DFT results

Crystal  Symmetry  System  Functional  Remark  Result
K0.5Na0.5SbO3/AgTa0.5Nb0.5O3 on a (001) GdScO3 substrate  -  -  a dielectric-dependent hybrid with spin–orbit coupling  -  VBO (first layer − the second layer) -1.09 eV; theoretical E_g(first layer) 2.19 eV; theoretical E_g(second layer) 2.72 eV
Be2Ga5Si2BAs10  I-4, #82  -  DFT (r2SCAN)  -  magnetic moment 0.00 μB per atom
Ta6CoB2  P-62m  (20-21) surface, no spin  DFT (r2SCAN)  -  specific surface energy 2.79 J/m^2
Hg4InGa7O16  Pmc21, #26  -  r2SCAN+rVV10  -  G-modulus 55 GPa; E 142 GPa
β-In0.25Ga1.75O3/β-AlGaO3 on β-Ga2O3(−201)  -  -  a dielectric-dependent hybrid with spin–orbit coupling  -  CBO (second layer − the first layer) 0.885 eV; theoretical E_g(first layer) 4.87 eV; theoretical E_g(second layer) 6.05 eV
Pm-3m RuAl(110) on F-43m ZnS(110)  -  -  r2SCAN+rVV10 with HSE06 band edges  this method failed a lab check: a barrier's change between two metals on one substrate  Φ_Bn 1.04 eV; Φ_Bp 2.36 eV
Ba3Ir/Al2O3 interface  -  -  DFT (r2SCAN)  a learned potential made the glass; this method failed a lab check: effective work function on HfO₂  effective metal work function 3.28 eV
In0.375Ga0.625As0.125Sb0.875/In0.625Al0.375As0.5Sb0.5 on a (001) GaSb substrate  -  -  HSE06 with spin–orbit coupling  -  CBO (second layer − the first layer) 0.0563 eV; VBO (first layer − the second layer) 0.427 eV; theoretical E_g(first layer) 0.300 eV; theoretical E_g(second layer) 0.784 eV
Pna21 MgSiN2(100) on Pna21 ZnGeN2(100)  -  -  r2SCAN+rVV10 with HSE06 band edges  -  VBO (film − the substrate) -0.543 eV; CBO (film − the substrate) 1.78 eV
Nb3Ge(100) [Pm-3n] on top of NaF(100) [Fm-3m]  -  -  r2SCAN+rVV10 with HSE06 band edges  this method failed a lab check: a barrier's change between two metals on one substrate  Φ_Bn 2.44 eV; Φ_Bp 6.40 eV
MgCl2(0001) [P-3m1]/HfO2(111) [Fm-3m]  -  -  r2SCAN+rVV10  -  work of separation per unit area 0.337 J/m^2; shortest interatomic distance across the interface 3.35 Å; interface dipole potential -0.435 eV
MgHf2Os  Fm-3m, #225  -  DFT (r2SCAN)  -  density 12.85 g/cm3; energy above the lowest-energy combination of other phases 106 meV atom⁻¹; cohesive energy 5.92 eV per atom; DOS(E_F) 0.42 per eV per atom
Ca2SiO4(010) [Pnma]/GaN(11-20) [P63mc]  -  -  r2SCAN+rVV10  -  work of separation per unit area 1.32 J/m^2; shortest interatomic distance across the interface 1.85 Å; interface dipole potential -1.22 eV
NbSe2(0001) [P63/mmc]/ZrO2(001) [P42/nmc]  -  -  r2SCAN+rVV10  this method failed a lab check: work of separation  work of separation per unit area 0.301 J/m^2
L12 TaCo3  Pm-3m  -  DFT (r2SCAN)  -  formation energy per atom -0.08 eV per atom
Ag2SeO4(011) [Fddd]/CuInSe2(110) [I-42d] interface  -  -  r2SCAN+rVV10 with HSE06 band edges  -  VBO (film − the substrate) -1.32 eV; CBO (film − the substrate) -0.0287 eV